Simulation summary

| compound | system | method | remark | initial-state O 1s binding-energy shift (relative to its element's mean in the defect-free film) [eV] | initial-state O 1s binding-energy shift (relative to the same atom without the defect) [eV] |
|---|---|---|---|---|---|
| amorphous InGaZnO4 of low density (4.75 g/cm³) | O atom (bonded to 1 In and 2 Ga; 3.82 Å from the defect) at an O vacancy holding one H (charge -1; as H on metal; the missing O was bonded to 2 In and 1 Zn; nearest metals Zn at 1.8 Å, In at 2.3 Å, In at 2.3 Å, Ga at 3.2 Å and Ga at 3.7 Å) | DFT (r2SCAN) | not checked against measurements; a learned potential made the glass; metals trap two of the electrons, and in HSE06 such forms are almost never as stable as charge +1; without the cell's charged background, about 0.2 eV higher per unit of positive charge; with the core hole its sign may differ | 0.49 | -0.07 |
| amorphous In-Ga-Zn oxide (In:Ga:Zn = 5:1:3) | O atom (of a hydroxyl; neighbours Ga at 1.84 Å (which has 4 O), Zn at 2.14 Å (5 O), In at 2.28 Å (4 O); H at 1.026 Å; 1.03 Å from the defect) at interstitial H (charge -1; as a hydroxyl; nearest metals Ga at 2.4 Å, Ga at 2.6 Å, Zn at 2.6 Å, In at 2.7 Å and In at 2.8 Å) | DFT (r2SCAN) | not checked against measurements; a learned potential made the glass; it may ionize in a larger cell; metals trap two of the electrons, and in HSE06 such forms are almost never as stable as charge +1; includes a lasting rearrangement of the glass; without the cell's charged background, about 0.2 eV higher per unit of positive charge; with the core hole its sign may differ | 1.23 | 1.43 |
| amorphous oxide with a metal composition of In:Ga:Zn = 2:1:1 | O atom (bonded to 3 In and 1 Ga; 3.58 Å from the defect) at interstitial H (charge -1; as a hydroxyl; nearest metals In at 2.7 Å, In at 2.8 Å, In at 2.9 Å, Ga at 2.9 Å and Ga at 2.9 Å) | DFT (r2SCAN) | not checked against measurements; a learned potential made the glass; metals trap two of the electrons, and in HSE06 such forms are almost never as stable as charge +1; includes a lasting rearrangement of the glass; without the cell's charged background, about 0.2 eV higher per unit of positive charge; with the core hole its sign may differ | 0.54 | 0.13 |
| In-Zn-O in the amorphous phase (In:Zn at. ratio 2:1) | O atom (bonded to 3 In and 1 Zn; 2.80 Å from the defect) at interstitial H (charge -1; as H on metal; nearest metals Zn at 1.7 Å, In at 2.0 Å, Zn at 2.7 Å, In at 2.8 Å and In at 3.2 Å) | DFT (r2SCAN) | not checked against measurements; a learned potential made the glass; usually not the lowest form at this charge; without the cell's charged background, about 0.2 eV higher per unit of positive charge; with the core hole its sign may differ | 0.25 | -0.02 |